compound  system  functional  remark  net spin on the atom (in its Voronoi cell) [electrons]
m-HfO2  Lu_Hf–Y_Hf, charge -1, spin 1/2, about C1 symmetry, nucleus: Hf with 7 O at 2.05 to 2.21 Å, 2.1 Å from the atom with the most spin  r2SCAN on HSE06 geometries  this charge is never the stable one  -0.017